scalar-relativistic r²SCAN predicts that the V–Au pair (neutral atoms, isolated) (lowest-energy spin-unrestricted solution found) has a net number of unpaired electrons at 0.3 Å of 2, a net number of unpaired electrons at 0.35 Å of 2, a net number of unpaired electrons at 0.4 Å of 2, a net number of unpaired electrons at 0.45 Å of 2, a net number of unpaired electrons at 0.5 Å of 2 and a net number of unpaired electrons at 0.6 Å of 4.
scalar-relativistic Hartree-Fock gives the Sc–In pair (neutral atoms, isolated) (lowest-energy spin-unrestricted solution found) (remark: unlike r2SCAN's) a net number of unpaired electrons at 1.6 Å of 4, a net number of unpaired electrons at 1.8 Å of 4, a net number of unpaired electrons at 2 Å of 4 and a net number of unpaired electrons at 2.4 Å of 4.
scalar-relativistic r²SCAN gives the N–Mn pair (neutral atoms, isolated) (lowest-energy spin-unrestricted solution found) a net number of unpaired electrons at 0.9 Å of 2, a net number of unpaired electrons at 1 Å of 2, a net number of unpaired electrons at 1.1 Å of 2, a net number of unpaired electrons at 1.2 Å of 2, a net number of unpaired electrons at 1.3 Å of 2 and a net number of unpaired electrons at 1.4 Å of 4.
scalar-relativistic r²SCAN gives the P–Cs pair (neutral atoms, isolated) (lowest-energy spin-unrestricted solution found) a net number of unpaired electrons at 0.25 Å of 4, a net number of unpaired electrons at 0.3 Å of 4, a net number of unpaired electrons at 0.35 Å of 2, a net number of unpaired electrons at 0.4 Å of 2, a net number of unpaired electrons at 0.45 Å of 2 and a net number of unpaired electrons at 0.5 Å of 2.
scalar-relativistic r²SCAN predicts that the K–Ag pair (neutral atoms, isolated) (lowest-energy spin-unrestricted solution found) has a net number of unpaired electrons at 1.4 Å of 0.00, a net number of unpaired electrons at 1.5 Å of 0.00, a net number of unpaired electrons at 1.6 Å of 0.00, a net number of unpaired electrons at 1.8 Å of 0.00, a net number of unpaired electrons at 2 Å of 0.00 and a net number of unpaired electrons at 2.2 Å of 0.00.
scalar-relativistic r²SCAN gives an isolated pair of neutral Se and Xe atoms (lowest electronic state found, spin-unrestricted) a net number of unpaired electrons at 0.3 Å of 4, a net number of unpaired electrons at 0.35 Å of 0.00, a net number of unpaired electrons at 0.4 Å of 2, a net number of unpaired electrons at 0.5 Å of 4, a net number of unpaired electrons at 0.6 Å of 4 and a net number of unpaired electrons at 0.7 Å of 0.00.
scalar-relativistic r²SCAN predicts that the Rb–Sb pair (neutral atoms, isolated) (lowest-energy spin-unrestricted solution found) has a net number of unpaired electrons at 0.3 Å of 4, a net number of unpaired electrons at 0.35 Å of 4, a net number of unpaired electrons at 0.4 Å of 2, a net number of unpaired electrons at 0.45 Å of 4, a net number of unpaired electrons at 0.5 Å of 4 and a net number of unpaired electrons at 0.6 Å of 4.
scalar-relativistic CCSD(T) gives the Ca–Nb pair (neutral atoms, isolated) (lowest-energy spin-unrestricted solution found) (remark: less sure, as one determinant describes the pair poorly; unlike r2SCAN's) a net number of unpaired electrons at 2 Å of 1.
scalar-relativistic r²SCAN gives the Ag–Pb pair (neutral atoms, isolated) (lowest-energy spin-unrestricted solution found) (remark: spin-contaminated, so the true ground state's may differ) a net number of unpaired electrons at 0.6 Å of 1.
scalar-relativistic r²SCAN predicts that an isolated F⁰–F⁰ atom pair (lowest-energy spin-unrestricted solution found) has a net number of unpaired electrons at 0.7 Å of 0.00, a net number of unpaired electrons at 0.8 Å of 0.00, a net number of unpaired electrons at 0.9 Å of 0.00, a net number of unpaired electrons at 1 Å of 0.00, a net number of unpaired electrons at 1.1 Å of 0.00 and a net number of unpaired electrons at 1.2 Å of 0.00.
scalar-relativistic Hartree-Fock gives the Sc–Tc pair (neutral atoms, isolated) (lowest-energy spin-unrestricted solution found) (remark: unlike r2SCAN's) a net number of unpaired electrons at 0.8 Å of 2, a net number of unpaired electrons at 1.4 Å of 2, a net number of unpaired electrons at 1.5 Å of 2 and a net number of unpaired electrons at 2 Å of 4.
scalar-relativistic r²SCAN predicts that the Na–Ir pair (neutral atoms, isolated) (lowest-energy spin-unrestricted solution found) has a net number of unpaired electrons at 0.25 Å of 0.00, a net number of unpaired electrons at 0.3 Å of 0.00, a net number of unpaired electrons at 0.35 Å of 0.00, a net number of unpaired electrons at 0.4 Å of 0.00, a net number of unpaired electrons at 0.45 Å of 0.00 and a net number of unpaired electrons at 0.5 Å of 0.00.
scalar-relativistic r²SCAN gives an isolated pair of neutral N and S atoms (lowest electronic state found, spin-unrestricted) a net number of unpaired electrons at 0.8 Å of 1, a net number of unpaired electrons at 0.9 Å of 1, a net number of unpaired electrons at 1 Å of 1, a net number of unpaired electrons at 1.1 Å of 1, a net number of unpaired electrons at 1.2 Å of 1 and a net number of unpaired electrons at 1.3 Å of 1.
scalar-relativistic PBE0 predicts that the Ca–Te pair (neutral atoms, isolated) (lowest-energy spin-unrestricted solution found) (remark: unlike r2SCAN's) has a net number of unpaired electrons at 0.35 Å of 0.00 and a net number of unpaired electrons at 1.4 Å of 0.00.
scalar-relativistic r²SCAN predicts that an isolated pair of neutral Li and Al atoms (lowest electronic state found, spin-unrestricted) has a net number of unpaired electrons at 2 Å of 2 and a net number of unpaired electrons at 2.2 Å of 2.
scalar-relativistic r²SCAN gives the Mo–Pd pair (neutral atoms, isolated) (lowest-energy spin-unrestricted solution found) a net number of unpaired electrons at 0.3 Å of 0.00, a net number of unpaired electrons at 0.35 Å of 2, a net number of unpaired electrons at 0.4 Å of 0.00, a net number of unpaired electrons at 0.5 Å of 6, a net number of unpaired electrons at 0.7 Å of 4 and a net number of unpaired electrons at 0.8 Å of 4.
scalar-relativistic LDA gives an isolated pair of neutral Mn and Pt atoms (lowest electronic state found, spin-unrestricted) (remark: unlike r2SCAN's) a net number of unpaired electrons at 1.1 Å of 1 and a net number of unpaired electrons at 1.4 Å of 1.
scalar-relativistic LDA gives the P–Rb pair (neutral atoms, isolated) (lowest-energy spin-unrestricted solution found) (remark: unlike r2SCAN's) a net number of unpaired electrons at 0.5 Å of 2, a net number of unpaired electrons at 0.6 Å of 0.00 and a net number of unpaired electrons at 2.2 Å of 0.00.
scalar-relativistic r²SCAN predicts that an isolated pair of neutral Kr and Hf atoms (lowest electronic state found, spin-unrestricted) has a net number of unpaired electrons at 3 Å of 2, a net number of unpaired electrons at 3.25 Å of 2 and a net number of unpaired electrons at 3.5 Å of 2.
scalar-relativistic r²SCAN gives an isolated pair of neutral Cl and Sr atoms (lowest electronic state found, spin-unrestricted) a net number of unpaired electrons at 0.5 Å of 1, a net number of unpaired electrons at 0.6 Å of 1, a net number of unpaired electrons at 0.7 Å of 1, a net number of unpaired electrons at 0.8 Å of 1, a net number of unpaired electrons at 0.9 Å of 1 and a net number of unpaired electrons at 1 Å of 3.
scalar-relativistic Hartree-Fock gives the In–Sn pair (neutral atoms, isolated) (lowest-energy spin-unrestricted solution found) (remark: unlike r2SCAN's) a net number of unpaired electrons at 0.5 Å of 3, a net number of unpaired electrons at 0.6 Å of 5 and a net number of unpaired electrons at 2 Å of 3.
scalar-relativistic Hartree-Fock predicts that the Se–Y pair (neutral atoms, isolated) (lowest-energy spin-unrestricted solution found) (remark: unlike r2SCAN's) has a net number of unpaired electrons at 0.35 Å of 3 and a net number of unpaired electrons at 1.5 Å of 1.
scalar-relativistic r²SCAN predicts that the K–Ir pair (neutral atoms, isolated) (lowest-energy spin-unrestricted solution found) has a net number of unpaired electrons at 2.2 Å of 2.
scalar-relativistic Hartree-Fock predicts that the Ge–Kr pair (neutral atoms, isolated) (lowest-energy spin-unrestricted solution found) (remark: unlike r2SCAN's) has a net number of unpaired electrons at 0.5 Å of 4.
scalar-relativistic r²SCAN predicts that the K–Ga pair (neutral atoms, isolated) (lowest-energy spin-unrestricted solution found) has a net number of unpaired electrons at 0.5 Å of 2, a net number of unpaired electrons at 0.6 Å of 2, a net number of unpaired electrons at 0.7 Å of 2, a net number of unpaired electrons at 0.8 Å of 2, a net number of unpaired electrons at 0.9 Å of 2 and a net number of unpaired electrons at 1 Å of 2.
scalar-relativistic r²SCAN predicts that the Cs–Ta pair (neutral atoms, isolated) (lowest-energy spin-unrestricted solution found) has a net number of unpaired electrons at 1 Å of 2, a net number of unpaired electrons at 1.1 Å of 2, a net number of unpaired electrons at 1.2 Å of 2, a net number of unpaired electrons at 1.3 Å of 4, a net number of unpaired electrons at 1.4 Å of 4 and a net number of unpaired electrons at 1.5 Å of 4.
scalar-relativistic Hartree-Fock predicts that an isolated pair of neutral S and La atoms (lowest electronic state found, spin-unrestricted) (remark: unlike r2SCAN's) has a net number of unpaired electrons at 1 Å of 3 and a net number of unpaired electrons at 1.4 Å of 3.
scalar-relativistic LDA gives the Li–Hf pair (neutral atoms, isolated) (lowest-energy spin-unrestricted solution found) (remark: unlike r2SCAN's) a net number of unpaired electrons at 0.4 Å of 1, a net number of unpaired electrons at 0.45 Å of 1 and a net number of unpaired electrons at 1.8 Å of 1.
scalar-relativistic LDA predicts that the In–I pair (neutral atoms, isolated) (lowest-energy spin-unrestricted solution found) (remark: unlike r2SCAN's) has a net number of unpaired electrons at 0.6 Å of 2.
scalar-relativistic PBE0 predicts that the N–Pt pair (neutral atoms, isolated) (lowest-energy spin-unrestricted solution found) (remark: unlike r2SCAN's) has a net number of unpaired electrons at 0.4 Å of 1.
scalar-relativistic r²SCAN predicts that an isolated pair of neutral Ar and Ni atoms (lowest electronic state found, spin-unrestricted) has a net number of unpaired electrons at 0.5 Å of 0.00, a net number of unpaired electrons at 0.6 Å of 0.00, a net number of unpaired electrons at 0.7 Å of 0.00, a net number of unpaired electrons at 0.8 Å of 0.00, a net number of unpaired electrons at 0.9 Å of 0.00 and a net number of unpaired electrons at 1 Å of 0.00.
scalar-relativistic ωB97M-V predicts that the Fe–Ag pair (neutral atoms, isolated) (lowest-energy spin-unrestricted solution found) (remark: unlike r2SCAN's) has a net number of unpaired electrons at 1.8 Å of 3.